Relaxed structures from a DFT study of these cases:
- a Ga vacancy with added H near the interface of Si3N4 on the polar faces of Al0.25Ga0.75N
- a Ga vacancy near the interface of Si3N4 on the polar faces of Al0.25Ga0.75N

They can include metastable forms and reference structures, such as a clean host or a free molecule. Learned potentials proposed many of the starting structures, and made any amorphous part.

A periodic cell (Al20Ga54H22N146Si50, charge +3, net moment 1 μB), relaxed in HSE06:
292
Lattice="11.4786 0 0 -0.4415 11.4701 0 -0.3003 -0.2072 23.7841" pbc="T T T"
H 7.333 10.295 0.037
N 10.199 1.189 0.487
N 0.037 6.62 0.543
N 9.175 4.394 0.686
N 6.998 1.965 0.832
N 3.835 2.704 0.836
N 0.751 3.509 0.843
N 6.092 5.014 0.771
N 4.31 11.068 0.773
N 8.308 7.357 0.941
N 5.251 8.03 0.923
N 2.124 8.888 0.854
N 10.564 9.666 0.851
N 1.636 0.402 1.002
N 3.101 5.789 0.997
N 7.481 10.406 1.029
Ga 8.755 2.477 1.236
Ga 10.143 7.84 1.331
Al 9.258 10.959 1.33
Ga 6.541 0.254 1.419
Ga 3.373 0.883 1.425
Al 0.399 1.668 1.357
Ga 5.687 3.178 1.387
Ga 10.952 4.856 1.386
Ga 7.834 5.552 1.437
Al 4.771 6.254 1.448
Ga 1.787 7.036 1.357
Al 0.839 10.171 1.431
Ga 2.576 4.071 1.453
Ga 6.99 8.62 1.549
Ga 3.906 9.319 1.481
N 0.343 1.73 3.291
N 8.8 2.478 3.275
N 10.963 4.816 3.314
N 10.102 7.814 3.323
N 9.235 10.904 3.272
N 6.535 0.174 3.388
N 3.5 0.933 3.385
N 5.661 3.296 3.359
N 2.572 4.024 3.41
N 7.828 5.516 3.376
N 4.832 6.308 3.378
N 1.733 7.089 3.375
N 3.902 9.301 3.416
N 0.854 10.048 3.357
N 6.954 8.594 3.475
Ga 1.691 0.433 3.884
Ga 6.997 1.99 3.908
Ga 9.204 4.249 3.937
Al 3.045 5.799 3.885
Ga 8.321 7.307 3.948
Ga 10.547 9.617 3.931
Ga 10.097 1.207 3.964
Ga 3.905 2.73 3.975
Ga 0.804 3.49 3.953
Al 6.084 5.026 3.958
Ga -0.021 6.569 3.955
Al 5.213 8.055 3.999
Al 2.151 8.826 3.975
Ga 7.461 10.416 3.977
Ga 4.346 11.121 4.021
N 2.997 5.809 5.837
N 1.694 0.435 5.88
N 6.987 1.932 5.903
N 3.89 2.723 5.931
N 0.771 3.496 5.925
N 9.25 4.251 5.906
N 6.098 5.009 5.852
N 8.322 7.315 5.931
N 5.193 8.099 5.891
N 2.184 8.815 5.882
N 10.094 1.149 5.962
N -0.02 6.503 5.951
N 10.547 9.578 5.966
N 7.443 10.429 5.97
N 4.368 11.105 5.987
Ga 10.11 7.775 6.409
Al 6.54 0.198 6.514
Ga 3.451 0.943 6.543
Ga 8.753 2.45 6.51
Ga 5.661 3.226 6.513
Ga 2.565 4.021 6.498
Al 10.978 4.738 6.5
Ga 7.859 5.492 6.46
Ga 4.768 6.285 6.484
Al 1.742 7.067 6.453
Ga 6.96 8.62 6.47
Al 3.905 9.343 6.5
Ga 0.879 10.117 6.487
Ga 0.388 1.696 6.553
Ga 9.228 10.837 6.589
N 6.504 0.218 8.431
N 10.981 4.735 8.408
N 7.8 5.494 8.406
N 1.725 7.091 8.361
N 6.933 8.611 8.43
N 3.939 9.315 8.405
N 3.404 0.994 8.528
N 8.747 2.458 8.467
N 5.616 3.259 8.484
N 2.594 3.99 8.476
N 4.816 6.288 8.459
N 0.985 10.187 8.455
N 0.397 1.658 8.55
H 0.071 9.844 8.748
N 9.206 10.828 8.725
Ga 9.183 4.278 9.021
Al 6.07 4.993 9.046
Ga 0.043 6.474 8.987
Ga 8.157 7.269 8.987
Al 5.197 8.053 9.004
Ga 6.957 1.995 9.101
Al 3.887 2.748 9.088
Ga 0.853 3.471 9.142
Ga 3.03 5.78 9.083
Ga 2.201 8.832 9.102
Ga 7.266 10.39 9.128
Ga 4.274 11.13 9.058
Al 1.715 0.445 9.165
Ga 10.088 1.271 9.179
N 9.837 9.798 9.428
N 9.932 9.798 10.678
N 9.18 4.346 10.937
N 6.111 5 10.94
N -0.032 6.679 10.877
N 8.313 7.375 10.856
N 5.212 8.059 10.887
N 3.882 2.788 10.993
N 2.942 5.854 11.026
N 4.192 11.052 11.011
N 1.624 0.427 11.097
N 10.027 1.357 11.097
N 7.01 1.995 11.072
N 0.801 3.498 11.137
N 2.202 8.819 11.081
N 7.271 10.435 11.06
Ga 10.95 4.87 11.53
Ga 10.056 7.865 11.492
Ga 6.354 0.219 11.63
Al 8.739 2.645 11.598
Ga 7.833 5.62 11.591
Ga 4.766 6.262 11.569
Ga 6.951 8.593 11.56
Al 3.985 9.241 11.604
Ga 3.462 1.039 11.707
Al 0.317 1.722 11.701
Ga 5.645 3.245 11.655
Al 1.668 7.092 11.676
Ga 2.586 4.078 11.805
Ga 8.872 11.201 11.783
Ga 1.395 10.256 12.042
H 3.526 1.095 13.279
H 0.24 1.482 13.262
N 8.923 3.004 13.389
N 10.802 5.26 13.433
N 10.008 7.913 13.383
N 6.979 8.304 13.424
N 6.057 0.091 13.459
N 8.111 5.837 13.475
N 5.024 6.114 13.451
N 1.391 7.212 13.526
N 4.082 8.694 13.545
N 5.563 3.162 13.742
N 2.949 4.314 13.658
N 8.994 0.039 13.785
H 6.536 3.417 13.944
H -0.009 4.605 13.882
Si 9.159 4.622 13.941
H 4.287 9.623 13.949
N 1.662 9.872 13.874
Si 8.414 7.485 13.982
Si -0.217 6.909 14.091
Si 5.507 7.618 14.052
Si 4.546 4.676 14.236
H 0.454 2.68 14.304
Si 2.429 8.335 14.344
H 9.308 11.016 14.319
Si 5.618 1.409 14.528
Si 6.932 11.238 14.507
Si 8.838 1.791 14.587
N 0.55 3.441 14.981
Si 2.174 3.938 15.132
N 7.275 1.43 15.172
Si 0.92 10.642 15.154
N 1.535 0.841 15.386
N 10.689 10.673 15.521
N 9.214 4.357 15.595
N 10.116 1.871 15.747
N 3.379 2.776 15.701
N 8.487 7.924 15.676
N 4.662 0.513 15.795
N -0.396 6.841 15.832
N 5.708 7.678 15.751
N 6.579 10.21 15.783
Si 10.628 3.493 16.024
N 4.696 4.871 15.955
N 2.829 8.054 16.009
Si -0.097 0.831 16.144
Si 3.027 1.223 16.163
H 9.047 5.127 16.23
N 1.941 5.293 16.241
Si 7.047 8.627 16.292
Si 9.803 7.62 16.746
Si 4.394 7.947 16.762
N 1.289 10.028 16.755
Si 5.269 10.893 16.803
Si 4.532 3.382 16.86
H 6.438 2.119 16.965
Si 0.484 5.788 16.996
Si 3.426 5.427 17.067
Si -0.368 10.219 17.157
N 4.244 9.594 17.375
N 11.074 4.247 17.459
Si 2.517 9.174 17.468
N 5.685 2.398 17.595
H 6.811 6.066 17.688
N 2.579 1.394 17.794
N 10.291 8.94 17.788
N -0.148 0.337 17.852
N 9.399 6.453 17.921
N 6.839 0.147 18.037
N 4.055 6.728 17.958
N 7.087 8.795 18
N 3.479 4.036 18.061
H 2.038 0.65 18.206
N 0.598 6.782 18.423
H 8.714 2.178 18.622
Si 7.931 6.011 18.644
Si 7.368 10.388 18.739
Si 2.674 2.758 18.812
Si 10.067 3.914 18.907
Si 5.893 1.304 19.026
N 9.665 2.235 18.969
N 8.362 4.452 19.198
Si 10.566 6.537 19.218
N 2.113 8.86 19.189
Si 10.365 0.706 19.279
N 8.978 10.697 19.351
Si 10.103 9.317 19.496
Si 6.504 8.142 19.569
Si 4.274 6.296 19.684
N 4.981 -0.056 19.813
N 1.306 3.048 19.84
Si 1.598 7.281 19.788
N 10.941 5.006 19.926
N 3.835 2.303 19.969
N 5.422 4.922 20.037
N 2.558 5.879 20.123
N 7.498 6.875 20.094
N 4.897 7.943 20.119
N 6.409 2.502 20.233
N 9.888 7.789 20.166
N 6.645 9.767 20.171
Si 7.108 4.078 20.296
N 2.141 0.333 20.355
N -0.025 9.903 20.437
Si 1.719 10.077 20.43
Si 1.129 4.676 20.475
Si 4.902 3.38 20.621
Si 3.773 0.742 20.655
Si 4.785 9.748 20.655
Si 1.13 1.609 20.911
N 10.991 0.944 20.999
H -0.382 10.715 20.955
Si 8.688 7.382 21.322
N 0.688 7.371 21.4
H 0.14 8.229 21.351
N 3.14 9.897 21.521
Si 7.261 10.095 21.773
N 8.375 0.279 22.024
N 7.347 4.336 22.039
N 0.771 4.832 22.19
N 9.541 6.033 22.219
N 8.196 8.744 22.19
H 7.565 0.839 22.303
N 4.069 0.944 22.335
N 4.506 3.648 22.276
N 5.533 10.152 22.259
Si 9.811 1.253 22.371
N 1.667 2.295 22.405
N 10.107 3.032 22.392
H 5.457 6.148 22.413
Si -0.175 6.24 22.486
Si 8.957 4.405 22.689
Si 5.762 4.754 22.793
Si 4.054 10.83 22.801
Si 3.422 2.413 22.895
Si 0.367 3.348 22.897
H 1.884 8.678 23.616
H 10.211 9.444 23.612
H 7.956 7.315 23.713
H 4.992 7.874 23.687

A periodic cell (Al20Ga54H22N146Si50, charge +2), relaxed in HSE06:
292
Lattice="11.4786 0 0 -0.4415 11.4701 0 -0.3003 -0.2072 23.7841" pbc="T T T"
H 7.372 10.276 0.042
N 10.2 1.183 0.492
N 0.037 6.616 0.542
N 9.174 4.391 0.687
N 6.999 1.957 0.827
N 3.835 2.698 0.838
N 0.752 3.506 0.845
N 6.092 5.008 0.774
N 4.31 11.062 0.774
N 8.309 7.353 0.939
N 5.254 8.025 0.929
N 2.123 8.883 0.866
N 10.566 9.662 0.856
N 1.636 0.394 1.002
N 3.1 5.786 0.987
N 7.49 10.398 1.036
Ga 8.754 2.472 1.248
Ga 10.143 7.837 1.345
Ga 6.547 0.244 1.423
Ga 3.371 0.876 1.435
Al 0.402 1.663 1.366
Ga 5.689 3.17 1.395
Ga 10.952 4.854 1.396
Ga 7.835 5.551 1.448
Ga 1.785 7.03 1.374
Al 9.266 10.95 1.355
Ga 2.578 4.071 1.46
Al 4.768 6.25 1.456
Ga 3.907 9.312 1.49
Al 0.836 10.164 1.452
Ga 6.996 8.611 1.564
N 0.346 1.725 3.294
N 8.801 2.468 3.277
N 10.963 4.813 3.316
N 10.104 7.806 3.316
N 9.243 10.89 3.29
N 6.538 0.166 3.389
N 3.499 0.926 3.39
N 5.662 3.289 3.361
N 2.573 4.021 3.412
N 7.829 5.512 3.378
N 4.829 6.302 3.381
N 1.728 7.082 3.38
N 3.904 9.294 3.422
N 0.849 10.04 3.373
N 6.959 8.586 3.481
Ga 1.688 0.423 3.901
Ga 6.999 1.982 3.919
Ga 9.204 4.245 3.945
Al 3.041 5.798 3.902
Ga 10.1 1.196 3.976
Ga 3.905 2.726 3.983
Ga 0.802 3.488 3.961
Al 6.086 5.022 3.965
Ga -0.035 6.571 3.992
Ga 8.338 7.303 3.981
Al 5.219 8.049 4.01
Al 2.15 8.818 3.988
Ga 10.545 9.585 3.984
Ga 7.465 10.406 3.993
Ga 4.348 11.114 4.029
N 2.995 5.807 5.844
N 1.694 0.426 5.89
N 6.986 1.925 5.907
N 3.89 2.718 5.934
N 0.772 3.489 5.926
N 9.249 4.242 5.905
N 6.095 5.003 5.854
N 8.333 7.306 5.929
N 5.199 8.094 5.897
N 2.187 8.809 5.89
N 10.097 1.141 5.968
N -0.028 6.496 5.951
N 10.542 9.538 6.003
N 7.448 10.424 5.979
N 4.371 11.1 5.992
Al 6.545 0.189 6.524
Ga 3.451 0.937 6.549
Ga 8.755 2.446 6.513
Ga 5.662 3.224 6.521
Ga 2.563 4.019 6.505
Al 10.98 4.738 6.508
Ga 7.859 5.495 6.47
Ga 4.767 6.282 6.493
Al 1.724 7.058 6.465
Ga 6.978 8.602 6.484
Al 3.909 9.333 6.508
Ga 0.87 10.102 6.499
Ga 0.389 1.692 6.563
Ga 9.242 10.822 6.604
Ga 10.097 7.734 6.652
N 6.509 0.212 8.437
N 10.979 4.736 8.411
N 7.801 5.5 8.411
N 1.687 7.091 8.368
N 6.978 8.593 8.439
N 3.956 9.305 8.412
N 3.411 0.996 8.532
N 8.743 2.456 8.466
N 5.619 3.264 8.488
N 2.594 3.992 8.477
N 4.804 6.287 8.462
N 0.999 10.193 8.463
N 0.402 1.665 8.556
N 9.214 10.846 8.746
H 0.083 9.849 8.764
Ga -0.121 6.592 8.911
Ga 8.362 7.295 8.915
Ga 9.182 4.283 9.006
Al 6.083 5.01 9.04
Al 5.237 8.042 9
Ga 6.957 1.993 9.099
Al 3.889 2.757 9.088
Ga 0.842 3.5 9.134
Ga 2.995 5.796 9.075
Ga 2.205 8.818 9.09
Ga 7.28 10.377 9.125
Ga 4.278 11.124 9.057
Al 1.72 0.452 9.166
Ga 10.091 1.285 9.178
N 9.899 9.855 9.456
N 9.953 9.836 10.71
N 8.336 7.39 10.833
N 9.181 4.35 10.93
N 6.115 5.007 10.938
N -0.041 6.698 10.854
N 5.219 8.058 10.885
N 3.883 2.794 10.995
N 2.939 5.859 11.024
N 4.189 11.054 11.013
N 1.627 0.438 11.103
N 10.027 1.367 11.098
N 7.009 1.996 11.073
N 0.801 3.509 11.136
N 2.206 8.821 11.076
N 7.265 10.438 11.061
Ga 10.952 4.897 11.496
Ga 10.065 7.878 11.498
Ga 6.968 8.582 11.536
Ga 6.353 0.217 11.624
Al 8.739 2.654 11.59
Ga 5.65 3.255 11.644
Ga 7.845 5.642 11.557
Ga 4.764 6.264 11.557
Al 3.988 9.239 11.59
Ga 3.463 1.044 11.706
Al 0.316 1.736 11.695
Al 1.653 7.094 11.65
Ga 2.583 4.086 11.795
Ga 8.867 11.206 11.774
Ga 1.394 10.256 12.028
H 3.541 1.105 13.281
H 0.239 1.495 13.26
N 8.918 3.006 13.384
N 10.801 5.266 13.418
N 5.02 6.118 13.448
N 10.009 7.922 13.392
N 6.98 8.309 13.415
N 6.054 0.094 13.457
N 8.111 5.843 13.459
N 1.388 7.213 13.516
N 4.08 8.697 13.539
N 5.562 3.166 13.742
N 2.948 4.315 13.656
N 8.988 0.047 13.785
H 6.535 3.423 13.941
H -0.008 4.609 13.855
Si 9.16 4.628 13.922
H 4.285 9.627 13.938
N 1.658 9.875 13.868
Si 8.413 7.487 13.972
Si 5.509 7.623 14.039
Si -0.219 6.91 14.083
Si 4.545 4.681 14.229
H 0.449 2.686 14.294
Si 2.426 8.336 14.33
H 9.302 11.022 14.314
Si 5.614 1.414 14.518
Si 6.928 11.242 14.503
Si 8.832 1.794 14.58
N 0.548 3.442 14.977
Si 2.171 3.94 15.125
Si 0.915 10.643 15.148
N 7.27 1.434 15.171
N 1.531 0.841 15.386
N 10.685 10.676 15.52
N 9.213 4.365 15.58
N 10.11 1.875 15.745
N 3.372 2.778 15.701
N 5.705 7.682 15.743
N 8.483 7.922 15.674
N 4.659 0.515 15.793
N -0.397 6.841 15.829
N 6.578 10.213 15.782
Si 10.623 3.499 16.012
N 4.692 4.872 15.952
N 2.825 8.055 16.001
Si -0.101 0.835 16.139
Si 3.025 1.223 16.16
H 9.045 5.136 16.212
N 1.938 5.292 16.241
Si 7.044 8.628 16.285
Si 9.801 7.62 16.739
Si 4.391 7.948 16.752
N 1.285 10.029 16.752
Si 5.264 10.895 16.797
Si 4.528 3.382 16.855
H 6.431 2.116 16.96
Si 0.48 5.789 16.991
Si 3.423 5.428 17.062
Si -0.371 10.222 17.154
N 4.241 9.595 17.37
N 11.067 4.248 17.453
Si 2.514 9.173 17.46
N 5.681 2.399 17.593
H 6.808 6.069 17.686
N 2.579 1.393 17.792
N 10.289 8.941 17.785
N -0.151 0.339 17.851
N 9.396 6.456 17.919
N 6.834 0.149 18.035
N 4.052 6.73 17.953
N 7.083 8.796 17.997
N 3.477 4.037 18.06
H 2.03 0.652 18.201
N 0.595 6.781 18.421
H 8.712 2.176 18.615
Si 7.929 6.012 18.641
Si 7.364 10.389 18.735
Si 2.673 2.758 18.81
Si 10.063 3.914 18.901
Si 5.887 1.306 19.023
N 9.66 2.235 18.968
N 8.357 4.452 19.195
Si 10.563 6.537 19.216
N 2.11 8.859 19.184
Si 10.362 0.707 19.279
N 8.974 10.697 19.349
Si 10.1 9.317 19.492
Si 6.502 8.143 19.565
Si 4.271 6.297 19.679
N 4.976 -0.055 19.81
N 1.305 3.046 19.839
Si 1.595 7.28 19.786
N 10.937 5.004 19.921
N 3.834 2.302 19.968
N 5.418 4.922 20.034
N 2.556 5.879 20.12
N 7.495 6.875 20.091
N 4.895 7.943 20.116
N 6.406 2.504 20.231
N 9.886 7.789 20.163
N 6.641 9.769 20.168
Si 7.105 4.08 20.296
N 2.138 0.333 20.355
N -0.028 9.903 20.431
Si 1.717 10.076 20.426
Si 1.124 4.675 20.474
Si 4.899 3.38 20.622
Si 3.77 0.741 20.656
Si 4.781 9.75 20.653
Si 1.127 1.608 20.912
N 10.989 0.942 20.999
H -0.385 10.715 20.95
Si 8.686 7.381 21.321
H 0.136 8.225 21.349
N 0.685 7.368 21.397
N 3.137 9.896 21.517
Si 7.255 10.096 21.773
N 8.372 0.277 22.026
N 7.345 4.334 22.038
N 0.767 4.828 22.187
N 9.54 6.031 22.215
N 8.19 8.744 22.183
H 7.566 0.834 22.325
N 4.066 0.941 22.334
N 4.505 3.645 22.276
N 5.528 10.152 22.255
Si 9.811 1.249 22.382
N 1.666 2.293 22.404
N 10.107 3.028 22.394
H 5.455 6.141 22.415
Si -0.176 6.238 22.493
Si 8.955 4.402 22.694
Si 5.761 4.749 22.801
Si 4.051 10.827 22.804
Si 3.42 2.41 22.9
Si 0.366 3.345 22.902
H 1.878 8.675 23.629
H 10.218 9.447 23.618
H 7.955 7.306 23.713
H 4.996 7.869 23.694

A periodic cell (Al20Ga54H22N146Si50, charge +1, net moment 1 μB), relaxed in HSE06:
292
Lattice="11.4786 0 0 -0.4415 11.4701 0 -0.3003 -0.2072 23.7841" pbc="T T T"
H 7.399 10.27 0.041
N 10.205 1.182 0.492
N 0.04 6.618 0.54
N 9.176 4.391 0.685
N 7.005 1.956 0.822
N 3.838 2.699 0.836
N 0.756 3.507 0.843
N 6.096 5.008 0.773
N 4.314 11.062 0.771
N 8.315 7.354 0.94
N 5.261 8.026 0.93
N 2.128 8.884 0.865
N 10.572 9.663 0.856
N 1.641 0.394 0.996
N 3.107 5.788 0.976
N 7.499 10.398 1.035
Ga 8.758 2.471 1.255
Ga 6.556 0.243 1.425
Ga 3.376 0.876 1.438
Al 0.408 1.662 1.369
Ga 5.696 3.169 1.398
Ga 10.955 4.855 1.397
Ga 1.791 7.03 1.375
Ga 10.149 7.84 1.351
Al 9.274 10.95 1.364
Ga 2.584 4.074 1.46
Ga 7.84 5.552 1.451
Al 4.773 6.25 1.458
Ga 3.913 9.313 1.493
Al 0.842 10.166 1.456
Ga 7.003 8.613 1.571
N 0.354 1.725 3.294
N 8.81 2.466 3.279
N 10.969 4.814 3.314
N 10.112 7.809 3.316
N 9.254 10.89 3.292
N 6.551 0.164 3.388
N 3.509 0.926 3.388
N 5.672 3.289 3.361
N 2.581 4.023 3.409
N 7.837 5.512 3.378
N 4.837 6.302 3.38
N 1.736 7.082 3.376
N 3.913 9.295 3.422
N 0.857 10.041 3.372
N 6.969 8.588 3.484
Ga 1.698 0.423 3.911
Ga 7.008 1.98 3.93
Al 3.048 5.799 3.91
Ga 10.11 1.192 3.99
Ga 3.913 2.727 3.986
Ga 0.809 3.489 3.965
Ga 9.211 4.244 3.952
Al 6.094 5.023 3.971
Ga -0.028 6.572 3.997
Ga 8.348 7.304 3.992
Al 5.229 8.05 4.015
Al 2.158 8.819 3.992
Ga 10.554 9.586 4.001
Ga 7.48 10.406 4.01
Ga 4.36 11.114 4.035
N 3.005 5.809 5.845
N 1.707 0.429 5.888
N 6.997 1.922 5.91
N 3.902 2.721 5.931
N 0.782 3.492 5.924
N 9.257 4.239 5.907
N 6.105 5.004 5.856
N -0.019 6.495 5.945
N 8.344 7.307 5.931
N 5.21 8.096 5.897
N 2.196 8.81 5.889
N 10.109 1.134 5.974
N 10.555 9.535 6.007
N 7.47 10.423 5.989
N 4.387 11.1 5.991
Al 6.564 0.183 6.542
Ga 8.77 2.44 6.527
Ga 5.674 3.224 6.53
Ga 2.573 4.02 6.512
Al 10.988 4.741 6.514
Ga 7.87 5.498 6.483
Ga 4.777 6.286 6.503
Al 1.729 7.06 6.469
Ga 6.99 8.603 6.501
Al 3.919 9.334 6.515
Ga 0.88 10.105 6.517
Ga 3.466 0.938 6.556
Ga 0.401 1.694 6.573
Ga 10.108 7.733 6.677
Ga 9.266 10.813 6.66
N 6.537 0.2 8.446
N 10.984 4.743 8.411
N 7.812 5.503 8.417
N 1.687 7.092 8.364
N 6.984 8.593 8.447
N 3.962 9.307 8.41
N 3.439 1.005 8.526
N 8.761 2.445 8.472
N 5.633 3.266 8.491
N 2.605 3.995 8.477
N 4.811 6.293 8.466
N 1.019 10.213 8.461
N 0.42 1.677 8.552
H 0.084 9.911 8.802
N 9.254 10.819 8.788
Ga -0.126 6.606 8.919
Ga 8.368 7.309 8.936
Ga 9.189 4.275 9.013
Al 6.092 5.015 9.046
Al 5.242 8.054 9.014
Ga 6.972 1.985 9.105
Al 3.9 2.759 9.097
Ga 0.846 3.506 9.136
Ga 2.997 5.803 9.076
Ga 2.201 8.826 9.086
Ga 7.355 10.375 9.14
Ga 4.302 11.123 9.062
Al 1.744 0.468 9.165
Ga 10.112 1.244 9.184
N 10.028 9.815 9.509
N 8.329 7.391 10.845
N 9.174 4.343 10.935
N 6.109 5.012 10.941
N -0.066 6.709 10.857
N 5.199 8.076 10.897
N 10.169 9.857 10.886
N 3.881 2.789 10.999
N 2.933 5.861 11.022
N 4.205 11.059 11.009
N 1.649 0.47 11.09
N 10.033 1.362 11.103
N 7.009 1.998 11.075
N 0.796 3.524 11.132
N 2.176 8.821 11.06
N 7.302 10.439 11.076
Ga 10.941 4.912 11.489
Ga 10.055 7.956 11.502
Ga 6.963 8.595 11.536
Ga 6.38 0.205 11.616
Al 8.746 2.636 11.589
Ga 5.647 3.252 11.638
Ga 7.845 5.645 11.554
Ga 4.757 6.275 11.553
Al 1.633 7.095 11.634
Al 3.942 9.262 11.591
Ga 3.457 1.014 11.713
Al 0.321 1.742 11.679
Ga 2.581 4.083 11.787
Ga 8.953 11.144 11.773
Ga 1.139 10.199 11.911
H 0.255 1.515 13.25
H 3.607 1.132 13.289
N 6.053 0.079 13.449
N 8.91 2.997 13.388
N 10.785 5.258 13.416
N 5 6.122 13.447
N 9.989 7.906 13.41
N 6.964 8.304 13.42
N 8.089 5.83 13.462
N 1.371 7.2 13.506
N 4.052 8.708 13.536
N 5.554 3.166 13.739
N 2.939 4.309 13.654
N 8.985 0.047 13.798
H -0.021 4.603 13.846
N 1.58 9.869 13.81
H 6.526 3.421 13.944
Si 9.145 4.62 13.918
H 4.259 9.639 13.932
Si 8.396 7.474 13.97
Si 5.485 7.63 14.03
Si -0.237 6.902 14.074
Si 4.535 4.679 14.22
H 0.436 2.689 14.286
Si 2.385 8.357 14.301
H 9.292 11.022 14.338
Si 5.597 1.403 14.494
Si 6.924 11.238 14.497
Si 8.82 1.78 14.575
N 0.538 3.436 14.981
Si 2.16 3.936 15.119
Si 0.886 10.64 15.112
N 7.252 1.43 15.167
N 1.515 0.838 15.382
N 10.661 10.683 15.516
N 9.202 4.368 15.58
N 3.357 2.773 15.703
N 5.684 7.682 15.738
N 8.463 7.908 15.678
N 4.645 0.51 15.785
N 10.093 1.876 15.754
N -0.406 6.835 15.829
N 6.568 10.21 15.78
N 4.684 4.865 15.948
Si 10.609 3.499 16.008
N 2.801 8.068 15.984
Si -0.113 0.839 16.134
Si 3.01 1.216 16.152
H 9.042 5.147 16.203
N 1.929 5.287 16.24
Si 7.027 8.622 16.279
Si 9.79 7.616 16.732
Si 4.365 7.951 16.735
N 1.267 10.033 16.73
Si 4.518 3.376 16.847
Si 5.252 10.892 16.784
H 6.41 2.1 16.942
Si 0.471 5.788 16.984
Si 3.416 5.422 17.055
Si -0.384 10.223 17.141
Si 2.494 9.178 17.439
N 4.225 9.596 17.364
N 11.056 4.247 17.452
N 5.672 2.392 17.586
H 6.798 6.069 17.686
N -0.159 0.337 17.85
N 2.571 1.388 17.79
N 10.281 8.941 17.779
N 9.388 6.457 17.92
N 4.035 6.731 17.943
N 6.828 0.145 18.03
N 7.072 8.792 17.993
N 3.473 4.034 18.059
H 2.014 0.651 18.195
N 0.586 6.778 18.419
H 8.722 2.17 18.57
Si 7.921 6.012 18.638
Si 7.356 10.384 18.727
Si 2.664 2.755 18.804
Si 10.056 3.913 18.897
Si 5.886 1.304 19.013
N 9.651 2.233 18.973
N 8.349 4.451 19.191
Si 10.555 6.536 19.212
N 2.097 8.863 19.173
Si 10.356 0.705 19.276
N 8.966 10.695 19.348
Si 10.095 9.316 19.483
Si 6.494 8.142 19.559
Si 4.261 6.298 19.667
N 4.971 -0.051 19.807
N 1.293 3.047 19.833
Si 1.587 7.283 19.777
N 10.927 5.003 19.92
N 3.816 2.308 19.974
N 5.411 4.924 20.029
N 2.547 5.88 20.115
N 7.489 6.876 20.09
N 4.886 7.943 20.109
N 6.394 2.504 20.224
N 9.881 7.79 20.161
N 6.634 9.768 20.164
Si 7.099 4.077 20.292
N 2.132 0.333 20.355
N -0.035 9.903 20.428
Si 1.71 10.076 20.418
Si 1.115 4.675 20.468
Si 4.89 3.383 20.616
Si 4.775 9.751 20.647
Si 3.765 0.743 20.653
Si 1.122 1.61 20.908
H -0.392 10.713 20.949
N 10.983 0.943 20.998
Si 8.681 7.382 21.317
H 0.131 8.226 21.346
N 0.68 7.369 21.394
N 3.132 9.896 21.512
Si 7.25 10.096 21.767
N 8.369 0.276 22.029
N 7.344 4.331 22.034
N 0.762 4.829 22.183
N 9.536 6.033 22.215
N 8.185 8.745 22.179
N 5.524 10.15 22.249
N 4.063 0.94 22.332
N 4.505 3.644 22.274
H 7.566 0.826 22.35
Si 9.809 1.248 22.383
N 1.665 2.296 22.4
N 10.106 3.028 22.394
H 5.457 6.138 22.412
Si -0.178 6.24 22.492
Si 8.954 4.402 22.693
Si 5.762 4.746 22.801
Si 4.048 10.826 22.802
Si 3.421 2.409 22.898
Si 0.366 3.346 22.901
H 1.883 8.678 23.628
H 10.225 9.449 23.619
H 7.96 7.308 23.714
H 5.005 7.872 23.695
